First-principles data

Compound & Space group & System & Method & Remark & Result \\
\hline
(100) SnPb$_{3}$Se$_{4}$ surface & I4/mmm & 12.1 Å thick film & DFT-HSE06 & - & conduction band minimum below the vacuum level 3.20 eV \\
Cu$_{4}$As & I4/m & - & PET-MAD-S 1.6 (machine-learned potential) & - & bulk elastic modulus 118 GPa \\
Al$_{7}$Ag$_{5}$ & Cmmm & - & DFT-PBEsol & - & near-Fermi-level density of states (DOS, window half-width ≈ 0.4 eV) 0.314 states/eV per atom; Hill-averaged shear modulus G$_{H}$ 24.17 GPa; VRH Young's modulus 67.14 GPa; Poisson's ratio (Hill) 0.389 \\
IrLa$_{2}$Ge & - & slab cut parallel to the (100) plane, thickness ≈ 11 Å, indices referred to the ordered cell, Y substituted for the outermost La & vdW-DF3-opt2 & - & near-Fermi-level density of states (DOS, window half-width ≈ 0.2 eV) 0.969 states/eV per atom \\
BeCsBr$_{3}$ & R3m & neutral vacancy on the cesium sublattice (VCs), 35-atom cell, μ$_{i}$ = μ$_{i}$(pure element) & N12 & doubtful: it includes the strain energy of another functional's geometry & formation enthalpy 4.66 eV \\
(100) Ni$_{2}$LaGeN surface & Cmcm & 7.3 Å thick film & DFT-PBEsol & - & surface energy per unit area 1.66 J m⁻² \\
NbTiPb$_{2}$O$_{6}$ & P4/mmm & hafnium on the titanium site (HfTi), 1 out of 4 & r²SCAN+SOC & - & near-Fermi-level density of states (DOS, window half-width ≈ 0.4 eV) 0.356 states/eV per atom \\
ScPd2Pb & Fm-3m & neutral Pb-on-Sc antisite, 32-atom cell & rMS-RPBEl & - & near-Fermi-level density of states (DOS, window half-width ≈ 0.4 eV) 0.454 states/eV per atom \\
IrNb$_{2}$Si$_{2}$ & C2/m & - & DFT-r2SCAN & - & unit-cell edge length a 10.04 Å; cell length b 3.790 Å; c 9.168 Å \\
GdAu2In & Fm-3m & (110) surface, 9.8 Å film & DFT-PBEsol & - & average distance from each atom to its closest neighbor 2.961 Å; slab thickness d between the centres of the outermost atoms 7.464 Å; minimum atomic pair distance r$_{min}$ 2.952 Å \\
Al$_{9}$CoMoNb & P312 & gallium on the aluminum site (GaAl) (site 3 of 4), 1 out of 27 & r²SCAN+SOC & - & near-Fermi-level density of states (DOS, window half-width ≈ 0.4 eV) 0.591 states/eV per atom \\
Al2Si2O7 & C2/m & - & MACE-MPA-0+D3(BJ) (machine-learned potential) & - & lowest ω$_{opt}$(Γ) (< 0 if imaginary) -55.46 cm^-1 \\
PtRhScY & P4mm & - & HSE12s & - & theoretical energy band gap 0.00 eV \\
Pt7Ge & Fm-3m & neutral Pt vacancy (next to 2 Ge and 10 Pt), 32-atom cell, Ge-rich & MS1 & doubtful: it includes the strain energy of another functional's geometry & formation enthalpy 0.58 eV \\
InRuLa & P$\bar{6}$2m & - & PBEsol+DMFT & - & largest long-lived d-shell local moment in the paramagnetic state 0.131 μ_B; largest instantaneous d-shell moment m$_{inst}$ 1.507 μ_B; quasiparticle mass renormalization 1.130 \\
NiFrBr$_{3}$ & P6$_{3}$/mmc & neutral antisite bromine on the nickel sublattice (BrNi), 30-atom cell, μ$_{i}$ = μ$_{i}$(pure element) & DFT-PBEsol & doubtful & formation enthalpy 2.95 eV \\
Ir$_{2}$In$_{2}$O$_{7}$ & Fd$\bar{3}$m & - & DFT-r2SCAN & - & near-Fermi-level density of states (DOS, window half-width ≈ 0.4 eV) 0.607 states/eV per atom; Hill-averaged shear modulus G$_{H}$ 93.96 GPa; VRH Young's modulus 246.1 GPa; c$_{11}$ 356.0 GPa; c$_{12}$ 145.1 GPa; c$_{44}$ 86.99 GPa \\
CaCoNi2Ga4 & R-3m & (11-20) surface, 4.0 Å film & MACE-MPA-0 (machine-learned potential) & - & surface energy per unit area 1.07 J m⁻² \\
Zr2PdSe6 & C2/m & (001) surface, 10.1 Å film & DFT-r2SCAN & - & near-Fermi-level density of states (DOS, window half-width ≈ 0.2 eV) 0.613 states/eV per atom \\
ZnFe$_{3}$Sb$_{8}$ & P2/m & tin on the antimony site (SnSb) (site 2 of 4), 1 out of 16 & PBEsol+DMFT & - & largest long-lived d-shell local moment in the paramagnetic state 0.740 μ_B; largest instantaneous d-shell moment m$_{inst}$ 1.788 μ_B \\
AlBaBO$_{3}$F$_{2}$ & P$\bar{6}$2c & tin on the aluminum site (SnAl), 1 out of 6 & DFT-r2SCAN & - & unit-cell edge length a 4.930 Å; c 9.462 Å; average nearest-neighbor distance at the 5-coordinate dopant site 2.116 Å; atomic volume change ΔΩ/Ω$_{0}$ 2.759 % \\
SrSnS2 & P21/m & (100) surface, 8.4 Å film & SevenNet-l3i5 (machine-learned potential) & - & surface energy per unit area 0.37 J m⁻² \\
LaCmCl$_{6}$ & P$\bar{6}$ & - & DFT-PBEsol & - & harmonic average of the effective mass of holes over crystal directions 2.085 mₑ; Hill-averaged shear modulus G$_{H}$ 20.10 GPa; VRH Young's modulus 51.45 GPa; highest phonon frequency at q = 0 for the cell used in the calculation 256.7 cm^-1; largest atomic spin magnetic moment 6.727 μ_B; excess energy with respect to the P63/m phases of curium(III) chloride and LaCl$_{3}$ 4.147 meV per atom \\
Pd9CuZn2 & P4/mmm & Al substituting for Zn, 1 in 8 & DFT-PBEsol & - & ΔE$_{sub}$ -1.25 eV \\
CoLaC$_{2}$ & Amm2 & - & DFT-PBEsol & - & near-Fermi-level density of states (DOS, window half-width ≈ 0.4 eV) 0.456 states/eV per atom \\
Al$_{2}$LaSi$_{2}$ & I4/mmm & neutral vacancy on the aluminum sublattice (VAl), 45-atom cell, μ$_{i}$ = μ$_{i}$(pure element) & WC & doubtful: it includes the strain energy of another functional's geometry & formation enthalpy 0.16 eV \\
AuPt & P4/nmm & neutral antisite gold on the platinum sublattice (AuPt), Au-rich limit, 36-atom supercell & r²SCAN+D3(BJ)-ATM & - & formation enthalpy 0.07 eV \\
Al$_{3}$Ru$_{2}$ & I4/mmm & lithium on the ruthenium site (LiRu), 25% Li doping & DFT-HSE06 & - & near-Fermi-level density of states (DOS, window half-width ≈ 0.4 eV) 0.256 states/eV per atom \\
InCu$_{4}$Mg & F$\bar{4}$3m & - & r²SCAN+rVV10 & - & near-Fermi-level density of states (DOS, window half-width ≈ 0.4 eV) 0.381 states/eV per atom \\
SnZnMg & Cmc2$_{1}$ & indium on the zinc site (InZn), 1 out of 8 & DFT-PBEsol & doubtful: it relaxed to a cell whose proportions differ from the given one's by over 8% & ΔE$_{sub}$ 0.39 eV \\
magnesium orthovanadate & Cmce & copper on the vanadium site (Cu$_{\mathrm{V}}$), 1 out of 4 & DFT-r2SCAN & - & theoretical energy gap between occupied and unoccupied states 0.659 eV \\
Ni3Cu2Al & P-3m1 & (0001) surface, 6.2 Å film & r²SCAN+rVV10 & - & surface energy per unit area 2.39 J m⁻² \\